Relaxed structures from a DFT study of the reaction Si-O + HBr → Si-Br + H-O of one molecule with one Si-O bond in amorphous SiOₓ with x = 1.75 (modelled as Si40O70)

They can include metastable forms, forms that only their symmetry keeps from distorting, and reference structures, such as a clean host or a free molecule. Many lattices were held, and may come from another functional. Learned potentials proposed many of the starting structures, and made any amorphous part.

A cell of the film with the gas or its products, at a minimum along the reaction's path (1 Br, 1 H, 70 O and 40 Si atoms), relaxed in r2SCAN+rVV10:
112
Lattice="11.7108 -0.0934 -0.024 -0.0935 11.9076 -0.0671 -0.0239 -0.0672 11.7924" pbc="T T T"
Si 10.559 4.708 0.046
O 1.14 8.422 0.048
Si 7.876 5.993 0.168
O 11.256 6.176 0.198
O 2.181 5.947 0.26
O 0.168 1.281 0.39
O 4.14 4.178 0.366
Si 8.403 0.353 0.471
Si 5.749 3.991 0.455
O 9.021 4.896 0.518
O 6.846 11.548 0.521
O 6.439 5.434 0.648
O 10.654 10.086 0.705
Si 6.236 10.051 0.784
O 8.164 7.4 0.87
O 11.312 3.68 1.01
Si 0.29 2.409 1.53
O 4.755 9.97 1.492
O 1.891 2.625 1.733
O 5.968 3.152 1.838
O 8.97 0.995 1.859
Si 7.683 8.569 1.893
Si 10.475 9.843 2.306
O 2.597 8.808 2.582
O 9.03 9.174 2.552
O -0.06 8.962 2.823
Si 3.86 9.822 2.828
O 11.228 1.84 2.857
Si 2.774 3.058 3.021
Si 9.963 0.843 3.149
O 6.836 7.873 3.094
O 10.484 11.244 3.125
Si 5.077 3.485 3.157
O 3.254 11.283 3.216
Br 6.627 11.59 3.44
O 2.142 4.468 3.466
Si 1.299 8.437 3.505
O 5.258 5.011 3.646
H 6.355 1.736 3.701
O 1.141 6.846 3.818
O 2.586 1.86 4.091
O 4.719 9.18 4.053
O 5.899 2.456 4.289
Si 5.947 8.171 4.413
Si 3.121 0.406 4.511
Si 1.929 5.634 4.549
O 9.223 1.247 4.552
Si 4.968 6.084 4.864
O 1.5 9.166 4.916
O 3.357 6.225 5.043
O 4.489 0.558 5.337
O 1.899 11.738 5.427
O 6.914 8.803 5.574
Si 8.22 0.85 5.797
Si 5.865 1.295 5.752
O 1.18 4.883 5.781
Si 1.826 10.253 6.033
O 8.286 11.16 6.031
O 5.533 5.328 6.166
Si 7.239 10.047 6.564
O 3.256 9.833 6.684
O 5.811 10.802 6.816
O 8.688 1.695 7.134
O 0.629 10.307 7.096
O 5.4 1.902 7.215
O 7.274 3.908 7.434
Si 0.996 4.508 7.354
O 0.839 7.725 7.531
O 11.189 3.943 7.636
Si 6.305 5.181 7.553
Si 4.442 10.397 7.605
O 1.88 3.24 7.913
O 7.185 6.505 7.855
O 7.814 9.578 7.99
Si 0.257 9.13 8.12
Si 8.282 2.869 8.209
O 10.381 8.999 8.232
O 3.938 11.768 8.296
Si 1.499 6.498 8.368
O 3.128 6.648 8.433
O 9.656 5.812 8.546
Si 4.819 1.252 8.603
O 5.209 4.995 8.732
O 4.856 9.268 8.662
Si 10.068 4.243 8.764
Si 8.933 8.905 8.94
Si 8.361 6.702 8.97
O 3.777 2.23 9.332
Si 2.203 2.585 9.371
Si 4.166 5.965 9.506
O 1.024 9.435 9.49
O 6.068 0.98 9.601
O 1.312 1.289 9.777
O 0.913 6.596 9.877
Si 7.161 2.083 10.118
O 4.955 7.188 10.228
Si 4.758 8.793 10.198
O 10.607 4.094 10.304
O 10.906 11.447 10.282
O 7.809 6.081 10.36
O 9.012 9.625 10.39
O 2.017 3.703 10.543
O 3.322 9.225 10.78
Si 0.646 0.346 10.922
O 6.325 3.212 10.948
Si 1.757 9.538 10.913
O 5.945 9.424 11.065
O 8.226 1.482 11.174
Si 3.035 4.819 11.172
Si 9.81 10.73 11.277
O 1.56 11.079 11.39
Si 0.926 6.788 11.484

A cell of the film after the reaction (1 Br, 1 H, 70 O and 40 Si atoms), relaxed in r2SCAN+rVV10:
112
Lattice="11.7108 -0.0934 -0.024 -0.0935 11.9076 -0.0671 -0.0239 -0.0672 11.7924" pbc="T T T"
Si 10.574 4.706 0.017
Si 7.875 6.017 0.108
O 11.321 6.138 0.245
O 1.298 8.331 0.183
O 2.248 5.829 0.335
O 0.267 1.244 0.413
O 4.206 4.083 0.406
O 9.028 4.93 0.442
Si 8.412 0.251 0.465
Si 5.819 3.965 0.536
O 6.452 5.447 0.61
O 6.851 11.463 0.573
O 10.7 10.025 0.669
O 8.171 7.42 0.822
Si 6.128 10.012 0.758
O 11.26 3.622 0.964
Si 0.309 2.406 1.519
O 4.665 9.998 1.514
O 1.89 2.722 1.738
O 8.988 0.888 1.845
Si 7.637 8.557 1.849
O 6.055 3.245 1.983
Si 10.467 9.826 2.274
O 8.955 9.271 2.468
O 11.241 1.827 2.835
O 2.586 8.809 2.773
O 11.595 8.807 2.802
Si 3.836 9.859 2.905
Si 9.992 0.815 3.128
Si 2.764 3.079 3.053
O 6.855 7.826 3.075
O 10.535 11.219 3.104
Si 5.065 3.533 3.234
Br 6.27 0.371 3.344
O 3.179 11.279 3.328
O 2.193 4.513 3.523
O 5.155 5.125 3.592
Si 1.225 8.453 3.606
O 1.11 6.859 3.921
O 4.837 9.268 4.046
O 2.476 1.871 4.084
Si 5.993 8.183 4.401
O 9.238 1.239 4.507
Si 3.029 0.449 4.586
Si 1.932 5.655 4.618
O 5.661 2.925 4.774
Si 4.937 6.135 4.865
O 1.268 9.217 5.02
O 3.344 6.283 5.141
H 5.72 3.698 5.41
O 4.345 0.682 5.465
O 7.011 8.776 5.529
O 1.793 11.769 5.49
Si 5.859 1.311 5.601
Si 8.204 0.901 5.747
O 1.191 4.873 5.827
O 8.244 11.179 5.856
O 5.564 5.237 6.098
Si 1.785 10.282 6.096
Si 7.261 10.067 6.481
O 3.279 9.832 6.56
O 5.805 10.763 6.671
O 8.707 1.668 7.126
O 5.569 1.795 7.213
O 7.296 3.897 7.409
Si 0.969 4.478 7.388
O 0.791 10.329 7.352
Si 6.32 5.159 7.533
Si 4.469 10.362 7.503
O 11.151 3.923 7.606
O 0.886 7.712 7.629
O 7.163 6.512 7.785
O 1.846 3.206 7.932
O 7.821 9.675 7.939
O 10.336 8.979 8.008
Si 8.266 2.826 8.208
Si 0.217 9.087 8.189
O 3.997 11.7 8.271
Si 1.516 6.443 8.427
O 3.15 6.53 8.422
O 9.626 5.801 8.507
O 4.905 9.2 8.531
Si 4.885 1.19 8.554
Si 10.043 4.232 8.743
O 5.244 4.959 8.719
Si 8.94 8.921 8.825
Si 8.345 6.722 8.901
O 3.817 2.189 9.229
Si 2.249 2.529 9.357
Si 4.193 5.905 9.523
O 6.059 0.937 9.653
O 0.631 9.271 9.723
O 1.373 1.23 9.779
O 1.027 6.537 9.966
Si 7.17 2.022 10.147
Si 4.699 8.772 10.073
O 4.949 7.177 10.194
O 10.638 4.128 10.265
O 7.78 6.14 10.304
O 9.099 9.576 10.298
O 10.91 11.481 10.293
O 3.195 9.168 10.481
O 2.097 3.625 10.555
Si 0.684 0.311 10.927
Si 1.68 9.453 10.93
O 5.786 9.467 11.026
O 8.255 1.366 11.149
O 6.411 3.145 11.057
Si 3.103 4.73 11.214
Si 9.843 10.672 11.243
O 1.568 11.008 11.376
Si 1.022 6.713 11.574

A cell of the film with the gas or its products, at a minimum along the reaction's path (1 Br, 1 H, 70 O and 40 Si atoms), relaxed in r2SCAN+rVV10:
112
Lattice="11.7661 0.1182 -0.249 0.117 11.8672 0.2287 -0.248 0.2287 11.9931" pbc="T T T"
O 2.615 5.633 0.149
O 10.908 8.381 0.23
H 7.904 3.422 0.44
O 5.697 10.958 0.361
O 3.302 0.468 0.619
Si 9.471 7.889 0.798
O 8.182 1.378 0.984
O 0.15 5.363 1.047
O 4.872 8.157 1.064
O 4.666 4.287 1.161
Si 4.816 11.775 1.461
O 8.723 9.071 1.599
O 5.693 1.06 1.811
O 9.75 6.609 1.76
Si 7.26 0.831 2.233
Si 11.132 5.818 2.167
Si 5.505 4.76 2.435
O 6.015 6.289 2.398
O 6.798 3.82 2.6
Si 5.352 7.767 2.572
O 4.454 10.804 2.696
O 7.653 11.133 2.738
O 10.914 4.373 2.886
Si 7.944 9.556 2.932
O 6.554 8.74 3.098
O 2.068 7.2 3.514
O 11.497 8.775 3.504
O 7.564 1.619 3.613
O 4.556 4.595 3.737
Si 0.468 7.174 3.847
O 10.368 1.902 3.924
Si 7.428 3.198 3.953
Si 3.495 7.769 4.069
Si 10.372 3.521 4.155
O 8.934 9.295 4.191
Si 4.025 10.694 4.239
O 8.809 3.913 4.302
O 3.187 9.331 4.415
O 10.746 11.153 4.44
Si 10.498 9.56 4.543
O 3.076 11.917 4.686
Si 10.836 0.71 4.925
O 6.492 3.545 5.221
Si 4.957 4.082 5.232
O 5.332 10.586 5.203
O 0.632 0.948 5.356
O 0.232 6.735 5.417
O 3.932 7.015 5.44
O 4.071 2.756 5.488
Si 2.098 0.465 5.785
O 10.853 9.022 6.043
Si 11.187 4.068 6.253
O 10.085 0.697 6.386
O 0.97 4.402 6.519
Si 4.366 5.915 6.555
O 1.717 8.463 6.599
Si 0.24 7.797 6.655
Si 5.536 10.066 6.728
Si 3.267 2.169 6.787
O 10.151 5.19 6.798
O 6.591 8.836 6.785
O 2.014 11.048 6.975
O 7.971 6.528 7.178
O 11.131 2.839 7.327
O 4.117 9.525 7.329
Si 2.502 9.591 7.442
Si 2.194 4.091 7.535
O 3.127 5.428 7.489
O 5.411 6.605 7.572
O 6.082 11.333 7.567
Si 6.762 7.481 7.673
Si 10.188 1.594 7.767
O 4.304 1.506 7.856
Si 9.011 5.509 7.896
O 6.889 1.873 8.007
O -0.006 7.174 8.112
Si 5.697 0.798 8.221
O 8.286 4.136 8.394
Si 8.226 2.523 8.672
O 1.993 9.37 8.946
O 10.938 0.847 9.009
O 1.617 3.877 9.023
O 9.708 6.293 9.143
O 7.062 7.892 9.195
Si 11.132 7.064 9.35
O 5.598 0.339 9.763
O 2.319 1.675 10.294
O 8.159 2.205 10.284
O 10.954 10.364 10.257
Si 2.151 3.264 10.405
O 0.327 5.962 10.462
Si 2.459 9.421 10.479
O 3.809 8.579 10.601
Si 7.014 8.444 10.707
O 7.17 10.066 10.66
Si 11.064 11.928 10.659
O 3.583 3.959 10.754
Si 11.386 8.898 10.793
O 2.803 10.949 10.849
Si 6.545 11.469 11.173
Si 2.131 0.424 11.297
O 4.806 6.297 11.3
O 9.693 0.429 11.38
Si 8.193 1.047 11.445
O 1.232 8.836 11.364
O 0.532 0.251 11.537
O 1.068 3.694 11.545
O 8.274 7.799 11.512
Si 4.939 7.899 11.53
Br 7.873 4.902 11.784
Si 3.801 5.16 11.819
Si 0.876 5.297 11.821

A cell of the film with the gas or its products, at a minimum along the reaction's path (1 Br, 1 H, 70 O and 40 Si atoms), relaxed in r2SCAN+rVV10:
112
Lattice="11.7661 0.1182 -0.249 0.117 11.8672 0.2287 -0.248 0.2287 11.9931" pbc="T T T"
O 10.92 8.466 0.13
O 5.782 10.862 0.309
O 3.369 0.426 0.593
Si 9.548 7.907 0.783
O 8.345 1.138 0.965
O 0.325 5.346 1.04
O 5.012 8.101 1.09
O 3.733 4.654 1.345
Br 8.079 4.284 1.409
Si 4.89 11.696 1.372
O 5.783 1.023 1.63
O 8.794 9.089 1.598
O 9.938 6.658 1.734
H 5.496 2.59 1.981
Si 7.341 0.777 2.183
Si 11.282 5.811 2.155
O 5.668 3.4 2.524
Si 4.726 4.751 2.584
O 5.653 6.082 2.581
Si 5.371 7.703 2.627
O 4.569 10.792 2.661
O 7.6 11.09 2.845
O 11.042 4.388 2.905
Si 7.998 9.51 2.949
O 6.695 8.542 3.102
O 7.491 1.827 3.393
Si 7.452 3.483 3.462
O 2.154 7.268 3.498
O 11.559 8.77 3.511
O 10.472 1.888 3.883
Si 0.561 7.185 3.85
O 3.973 4.638 4.005
Si 10.398 3.511 4.121
Si 3.533 7.895 4.09
O 8.839 3.86 4.248
O 9.012 9.313 4.197
Si 4.109 10.75 4.201
O 3.119 0.171 4.398
O 3.173 9.455 4.391
O 10.877 11.148 4.477
O 6.525 4.213 4.623
Si 10.577 9.562 4.557
Si 10.958 0.734 4.914
O 5.417 10.553 5.143
Si 5.035 4.276 5.24
O 0.756 0.996 5.353
O 0.375 6.755 5.427
O 3.993 7.192 5.476
Si 2.258 0.576 5.738
O 4.655 2.777 5.735
O 10.896 8.993 6.054
Si 11.192 4.093 6.226
O 10.185 0.746 6.364
O 0.988 4.392 6.524
Si 4.384 6.065 6.58
O 1.76 8.581 6.59
O 10.146 5.24 6.723
Si 0.331 7.818 6.662
Si 5.617 10.11 6.694
Si 3.484 2.262 6.764
O 6.686 8.897 6.813
O 7.825 6.451 7.043
O 2.214 11.166 6.955
O 4.214 9.559 7.306
O 11.124 2.922 7.362
O 3.102 5.543 7.428
Si 2.604 9.676 7.42
Si 2.27 4.142 7.474
O 6.123 11.439 7.459
O 5.341 6.765 7.672
Si 6.771 7.513 7.666
Si 10.239 1.627 7.754
Si 8.961 5.549 7.774
O 4.292 1.513 7.975
O 6.899 1.929 8.073
O 0.111 7.157 8.113
Si 5.726 0.821 8.224
O 8.342 4.167 8.397
Si 8.271 2.554 8.7
O 11.051 0.873 8.949
O 9.565 6.533 8.914
O 2.124 9.424 8.926
O 1.815 3.853 8.995
O 7.163 7.845 9.184
Si 11.055 7.061 9.263
O 5.773 12.089 9.945
O 11.07 10.34 10.088
O 2.383 1.612 10.275
O 8.222 2.268 10.327
Si 2.236 3.202 10.399
O -0.132 5.704 10.382
Si 2.544 9.359 10.469
O 3.864 8.469 10.634
Si 11.153 11.888 10.554
Si 7.09 8.352 10.708
Si 11.435 8.884 10.7
O 7.267 9.974 10.667
O 3.649 3.862 10.902
O 2.91 10.867 10.903
Si 6.637 11.394 11.121
O 9.751 0.353 11.233
Si 2.195 0.359 11.272
O 1.275 8.781 11.293
Si 8.274 1.002 11.38
O 1.082 3.64 11.473
O 2.19 6 11.455
O 4.848 6.188 11.467
Si 0.757 5.238 11.629
O 8.303 7.691 11.571
Si 5.018 7.814 11.557
O 0.713 12.045 11.713
Si 3.587 5.242 11.758

A cell of the film after the reaction (1 Br, 1 H, 70 O and 40 Si atoms), relaxed in r2SCAN+rVV10:
112
Lattice="11.7661 0.1182 -0.249 0.117 11.8672 0.2287 -0.248 0.2287 11.9931" pbc="T T T"
O 10.915 8.46 0.145
O 5.776 10.854 0.318
O 3.338 0.364 0.643
Si 9.533 7.914 0.791
O 8.267 1.17 0.963
O 0.276 5.363 1.022
O 5.064 8.106 1.099
O 3.481 5.06 1.439
Si 4.867 11.637 1.405
Br 8.135 4.3 1.535
O 8.777 9.099 1.599
O 5.717 0.962 1.724
O 9.922 6.678 1.761
H 5.166 2.609 1.88
O 5.473 3.513 2.063
Si 7.291 0.785 2.199
Si 11.281 5.84 2.16
Si 4.627 4.797 2.532
O 5.628 6.085 2.646
Si 5.379 7.709 2.645
O 4.546 10.693 2.667
O 7.614 11.103 2.868
O 11.058 4.429 2.951
Si 8 9.519 2.964
O 6.705 8.545 3.135
O 7.488 1.846 3.398
Si 7.627 3.471 3.531
O 2.152 7.282 3.507
O 11.577 8.799 3.52
O 10.53 1.919 3.902
Si 0.562 7.207 3.853
O 3.953 4.528 3.98
Si 3.537 7.897 4.094
Si 10.497 3.535 4.189
O 9.029 9.321 4.201
Si 4.106 10.728 4.214
O 3.12 0.165 4.377
O 8.925 3.849 4.415
O 6.493 4.118 4.483
O 3.172 9.442 4.462
O 10.877 11.172 4.492
Si 10.59 9.582 4.567
Si 10.98 0.749 4.937
Si 5.042 4.214 5.182
O 5.42 10.567 5.153
O 0.78 0.991 5.39
O 0.35 6.756 5.424
O 4.007 7.141 5.448
Si 2.285 0.555 5.739
O 4.691 2.741 5.761
O 10.921 9.015 6.064
Si 11.259 4.104 6.301
O 10.194 0.78 6.378
Si 4.445 6.023 6.537
O 1.038 4.435 6.63
O 1.783 8.534 6.601
Si 0.333 7.813 6.668
Si 5.636 10.104 6.695
Si 3.506 2.234 6.782
O 10.181 5.227 6.771
O 6.719 8.903 6.79
O 2.246 11.127 6.932
O 7.853 6.453 7.003
O 4.244 9.529 7.314
O 11.179 2.918 7.418
O 3.205 5.495 7.437
Si 2.63 9.641 7.414
Si 2.34 4.126 7.535
O 6.143 11.426 7.47
O 5.389 6.749 7.62
Si 6.803 7.515 7.637
Si 10.251 1.642 7.78
Si 8.965 5.557 7.777
O 4.302 1.486 7.998
O 6.912 1.92 8.073
O 0.096 7.163 8.123
Si 5.742 0.806 8.234
O 8.334 4.181 8.406
Si 8.272 2.565 8.708
O 9.523 6.589 8.896
O 2.135 9.408 8.92
O 11.03 0.864 8.98
O 1.94 3.873 9.074
O 7.16 7.847 9.166
Si 11.024 7.07 9.263
O 5.785 12.077 9.954
O 11.516 5.779 10.113
O 11.031 10.34 10.115
O 2.384 1.623 10.348
O 8.211 2.272 10.333
Si 2.235 3.208 10.504
Si 2.538 9.368 10.467
Si 11.129 11.886 10.588
Si 7.086 8.336 10.697
O 3.863 8.495 10.661
Si 11.425 8.885 10.714
O 7.263 9.959 10.677
O 2.893 10.882 10.882
Si 6.636 11.379 11.134
O 3.588 3.853 11.16
Si 2.177 0.346 11.306
O 9.737 0.371 11.276
O 2.086 6.004 11.321
O 1.264 8.801 11.293
Si 8.249 1.008 11.392
O 0.992 3.629 11.482
O 4.779 6.199 11.474
Si 0.672 5.23 11.596
O 8.299 7.683 11.573
Si 5.017 7.813 11.563
O 0.695 12.03 11.74
Si 3.472 5.335 11.828

A cell of the film with the gas or its products, at a minimum along the reaction's path (1 Br, 1 H, 70 O and 40 Si atoms), relaxed in r2SCAN+rVV10:
112
Lattice="11.7661 0.1182 -0.249 0.117 11.8672 0.2287 -0.248 0.2287 11.9931" pbc="T T T"
O 10.85 8.297 0.157
O 5.699 11.015 0.309
O 3.31 0.53 0.586
Si 9.422 7.787 0.732
O 8.172 1.397 0.947
O 0.181 5.361 0.96
O 4.846 8.175 1.012
O 4.613 4.29 1.106
Si 4.813 11.803 1.419
O 8.719 8.977 1.566
O 9.721 6.476 1.653
O 5.686 1.062 1.816
Si 11.159 5.797 2.08
Si 7.266 0.838 2.187
O 5.977 6.288 2.332
Si 5.478 4.752 2.367
O 6.796 3.838 2.478
Si 5.339 7.778 2.514
O 4.42 10.791 2.613
O 7.669 11.128 2.658
O 11.036 4.361 2.834
Si 7.946 9.548 2.866
O 6.551 8.738 3.049
O 2.066 7.192 3.403
O 11.5 8.793 3.388
O 7.58 1.643 3.558
O 4.551 4.561 3.68
Si 0.467 7.188 3.743
O 10.393 1.915 3.828
Si 7.458 3.239 3.828
Si 3.476 7.775 3.986
Si 10.402 3.529 4.073
O 8.847 3.963 4.115
O 8.948 9.338 4.133
Si 3.972 10.685 4.15
O 3.122 9.329 4.329
Si 10.529 9.586 4.445
O 10.787 11.181 4.395
O 3.038 11.919 4.598
Si 10.857 0.753 4.863
O 6.563 3.624 5.12
O 5.272 10.555 5.116
Si 5.006 4.085 5.173
O 0.646 1.012 5.322
O 0.263 6.75 5.319
O 3.918 7.02 5.354
O 4.189 2.723 5.473
Si 2.105 0.479 5.721
O 10.893 9.022 5.924
Si 11.149 4.087 6.202
O 10.088 0.802 6.308
O 0.937 4.412 6.458
Si 4.356 5.922 6.469
Si 0.254 7.794 6.571
O 1.733 8.455 6.582
Si 3.302 2.168 6.728
O 10.103 5.227 6.703
O 6.539 8.856 6.722
Si 5.476 10.085 6.653
O 1.983 11.056 6.896
H 8.434 10.09 6.976
O 7.936 6.577 7.136
O 11.09 2.908 7.33
O 4.086 9.556 7.31
Si 2.184 4.085 7.438
O 3.11 5.425 7.383
Si 2.47 9.617 7.416
O 6.038 11.388 7.42
O 5.371 6.624 7.509
Si 6.712 7.509 7.632
Si 10.182 1.625 7.739
Si 8.984 5.546 7.826
O 4.292 1.532 7.86
O 6.887 1.882 7.976
O -0.033 7.183 8.026
Si 5.695 0.801 8.159
Br 9.155 10.235 8.199
O 8.257 4.174 8.33
Si 8.207 2.566 8.648
O 1.646 3.861 8.937
O 1.955 9.443 8.926
O 10.979 0.867 8.953
O 9.689 6.319 9.073
O 6.967 7.929 9.157
Si 11.111 7.095 9.269
O 5.625 0.244 9.666
O 2.353 1.669 10.232
O 8.1 2.352 10.279
Si 2.182 3.261 10.322
O 10.981 10.417 10.343
O 0.304 5.976 10.368
O 3.762 8.548 10.547
Si 2.427 9.422 10.463
Si 11.077 12.005 10.638
O 3.611 3.965 10.672
Si 6.981 8.433 10.689
Si 11.366 8.9 10.764
O 7.217 10.042 10.762
O 2.772 10.934 10.893
Si 6.574 11.481 11.135
Si 2.136 0.455 11.276
O 9.682 0.556 11.296
O 4.85 6.29 11.268
O 1.211 8.802 11.339
Si 8.17 1.145 11.395
O 1.091 3.709 11.449
O 0.533 0.348 11.523
O 8.192 7.678 11.48
Si 4.913 7.906 11.482
Si 3.805 5.165 11.741
Si 0.887 5.312 11.713
O 2.376 5.895 12.007

A cell of the film after the reaction (1 Br, 1 H, 70 O and 40 Si atoms), relaxed in r2SCAN+rVV10:
112
Lattice="11.7661 0.1182 -0.249 0.117 11.8672 0.2287 -0.248 0.2287 11.9931" pbc="T T T"
O 10.79 8.36 0.147
O 5.68 11.081 0.323
O 3.272 0.597 0.69
Si 9.386 7.793 0.724
O 4.81 8.152 0.912
O 8.155 1.403 0.98
O 4.73 4.275 1.017
O 0.316 5.402 1.118
Si 4.788 11.834 1.464
O 9.732 6.448 1.577
O 8.696 8.916 1.672
O 5.67 1.083 1.867
Si 7.25 0.838 2.211
Si 11.135 5.796 2.152
Si 5.508 4.74 2.333
O 5.92 6.304 2.324
Si 5.214 7.769 2.437
O 6.857 3.877 2.507
O 4.44 10.791 2.653
O 7.641 11.117 2.658
O 10.95 4.331 2.843
Si 7.809 9.528 2.856
O 6.388 8.771 2.998
O 1.858 7.472 3.36
O 7.579 1.628 3.581
O 4.537 4.489 3.597
O 11.018 8.594 3.757
O 10.409 1.88 3.897
Si 7.443 3.221 3.868
Si 0.329 7.216 3.922
Si 3.36 7.8 3.929
Si 10.387 3.499 4.119
O 8.829 3.911 4.244
Si 3.961 10.745 4.192
O 8.615 9.257 4.301
O 3.233 9.334 4.452
O 2.929 11.959 4.467
O 10.531 11.125 4.553
Si 10.731 0.702 4.973
Si 10.553 9.57 5.028
O 6.489 3.564 5.124
Si 4.94 4.057 5.118
H 8.034 9.141 5.084
O 3.771 6.858 5.185
O 5.209 10.785 5.245
O 4.072 2.726 5.406
O 0.538 0.79 5.493
O 0.55 6.773 5.495
Si 2.077 0.402 5.674
Si 11.153 4.102 6.222
O 0.133 9.202 6.213
O 9.932 0.861 6.392
Si 4.301 5.905 6.395
O 0.96 4.346 6.465
O 6.53 8.868 6.532
Si 3.264 2.1 6.68
O 10.129 5.28 6.689
Si 0.763 7.804 6.74
Si 5.619 10.216 6.712
O 2.269 10.9 6.732
O 2.318 8.198 7.002
O 7.887 6.562 7.087
Br 9.386 9.545 7.064
O 11.047 2.948 7.367
O 3.14 5.346 7.391
O 5.317 6.714 7.364
Si 2.194 4.02 7.463
Si 6.687 7.556 7.522
O 6.365 11.442 7.462
Si 2.755 9.644 7.58
O 4.371 9.737 7.639
O 4.318 1.385 7.702
Si 10.117 1.692 7.798
Si 8.999 5.615 7.8
Si 5.76 0.837 8.144
O 6.836 2.042 8.056
O 0.169 7.197 8.111
O 8.291 4.266 8.387
Si 8.187 2.669 8.72
O 10.926 0.901 8.973
O 1.619 3.83 8.958
O 9.717 6.432 9.005
O 6.967 8.045 9.037
O 1.998 9.778 8.997
Si 11.162 7.133 9.284
O 5.594 0.313 9.66
O 2.329 1.656 10.3
O 8.085 2.436 10.349
O 10.879 10.437 10.286
Si 2.161 3.254 10.353
O 0.242 5.995 10.488
O 3.671 8.513 10.488
Si 2.407 9.497 10.526
O 3.607 3.951 10.639
Si 6.947 8.498 10.599
Si 11.03 12.006 10.637
Si 11.309 8.947 10.745
O 7.181 10.11 10.699
O 2.837 10.92 11.139
Si 6.538 11.542 11.128
O 4.869 6.288 11.161
O 9.651 0.581 11.311
O 1.151 8.87 11.33
Si 2.112 0.465 11.376
Si 8.148 1.187 11.419
Si 4.877 7.905 11.374
O 0.499 0.306 11.527
O 1.103 3.734 11.499
O 8.126 7.758 11.466
Si 3.85 5.158 11.687
Si 0.917 5.339 11.794
O 2.433 5.896 12.007
